Compound & Space group & Case & Method & Result \\
\hline
AgInHfS4 & Imma & Cd-on-In substitution, 1 out of 4 & rev-vdW-DF2 & substitution energy 0.91 eV \\
Bi5SbSe3Te6 & Cm & - & r²SCAN+D3(BJ) & energy of formation -0.30 eV/atom \\